First-principles data

- HfNF (space group P21/c, monoclinic): DFT (r2SCAN) elastic tensor component C11 266 GPa, elastic tensor component C12 82.6 GPa, elastic tensor component C13 110 GPa, elastic tensor component C22 338 GPa, elastic tensor component C23 62.0 GPa, elastic tensor component C33 362 GPa
- ThPu2N4 (space group Cmcm, orthorhombic): DFT (r2SCAN) 5f orbital population per Pu atom (occupied states) 5.0, plutonium 5f band centre (filled states only, Fermi level at zero) -1.38 eV, 2p orbital population per N atom (occupied states) 3.8, nitrogen 2p band centre (filled states only, Fermi level at zero) -2.85 eV
- Ni3Pd2Pt3 (space group C2/m, monoclinic): DFT (r2SCAN) ⟨q_Bader⟩(Ni) 0.41 e, ⟨q_Bader⟩(Pd) -0.07 e, ⟨q_Bader⟩(Pt) -0.36 e
- Ba2Zn2ClF7 (space group P21/m): DFT (r2SCAN) Cl-site V_zz 9.33 ×10²¹ V/m², EFG asymmetry parameter η at the Cl site 0.18, abs(C_Q) for Cl 18.4 MHz, highest ν_NQR(Cl) 9.26 MHz
- Li2Ca7TlN2 (space group Cmmm, orthorhombic): DFT (r2SCAN) DOS(E_F) (with SOC) 0.52 per eV per atom
- Tl5Rh2Cl12 (space group C2/m): r2SCAN+rVV10 electronic density of states at the Fermi level N(E_F) 0.11 per eV per atom
- Li4RuSiO6 (space group C2): DFT (r2SCAN) μ_0M_s 0.23 T
- TiNiRhCu (space group Pmmm, orthorhombic): DFT (r2SCAN) formation energy per atom -0.5 eV atom⁻¹
- ZnNb2Se4 (space group C2/m, monoclinic): DFT (r2SCAN) free-carrier plasma frequency 1.97 eV, Fermi velocity v_F (rms) 2.86 ×10⁵ m/s, ρλ 41.1 ×10⁻¹⁶ Ω m², plasma frequency along the direction where it is lowest 1.42 eV, ω_p,max 2.34 eV, best-axis ρλ 33.5 ×10⁻¹⁶ Ω m²
- BaPd3Al2 (space group P6/mmm, hexagonal): DFT (r2SCAN) Ba-5d N(E_F) per eV per Ba atom 0.36, Pd-4d N(E_F) per eV per Pd atom 0.12, Al-3p N(E_F) per eV per Al atom 0.28
- LuTiGe (space group P4/nmm, tetragonal): DFT (r2SCAN) optical absorption per unit volume of a small spherical particle in water between 400 and 700 nm 13 μm²/μm³, optical absorption per unit volume of a small spherical particle in water between 700 and 1350 nm 5.5 μm²/μm³
- TaV2 (space group P63/mmc): DFT (r2SCAN) unscreened free-carrier plasma energy ħω_p 2.57 eV, minimum Drude plasma frequency over polarization directions 2.40 eV, energy of the lowest plasmon mode 9.80 eV, solar absorptivity of the opaque material 38 %, luminous transmittance of a 10 nm thick film 10 %, width of the energy range where the principal components of Re ε differ in sign 0.00 eV